## CGe₄Sn₅ (#160)
SevenNet-l3i5 (machine-learned potential) results
isotropic shear modulus μ (Hill approximation): 17.83 GPa
VRH Young's modulus: 48.63 GPa
elastic modulus C11: 80.27 GPa
elastic modulus C12: 46.27 GPa
elastic modulus C13: 46.00 GPa
elastic modulus C33: 102.1 GPa

## ordered Ta₀.₁₂₅Nb₀.₈₇₅P (#10)
MACE-MPA-0 (machine-learned potential) results
isotropic shear modulus μ (Hill approximation): 59.29 GPa
VRH Young's modulus: 152.1 GPa

## ordered Ga₀.₅Al₀.₅As (#156)
GFN1-xTB (tight binding) results
isotropic shear modulus μ (Hill approximation): 29.42 GPa
VRH Young's modulus: 76.11 GPa
elastic modulus C11: 104.7 GPa
elastic modulus C12: 46.45 GPa
elastic modulus C13: 31.66 GPa
elastic modulus C33: 124.3 GPa

## zinc blende CSi
PET-OMat-S (machine-learned potential) results
isotropic shear modulus μ (Hill approximation): 185.5 GPa
VRH Young's modulus: 430.2 GPa
elastic modulus C11: 384.2 GPa
elastic modulus C12: 124.1 GPa
elastic modulus C44: 235.3 GPa
ν_H: 0.160
expt.: shear modulus = 168 GPa (β, single crystal, unrelaxed, resolved on {111}<110> slip system, from measured elastic constants), Young's modulus = 480 GPa (β (3C), single crystal, whiskers, along whisker axis), C11 = 390 GPa (cubic), C12 = 142 GPa (cubic), C44 = 251 GPa (3C, Brillouin spectroscopy), Poisson's ratio = 0.16 (β, cubic, polycrystal, CVD material)